Computed values

Calculations on InAs in F4̄3m (under uniaxial compression along [111], all other stress components relaxed) with r2SCAN meta-GGA yield a Young's modulus E in the linear elastic regime of 94 GPa.

With r2SCAN meta-GGA, we obtain for Sn in I4₁/amd (β-Sn structure, uniaxial tension along [110], other stress components relaxed) a Young's modulus E in the linear elastic regime of 77 GPa.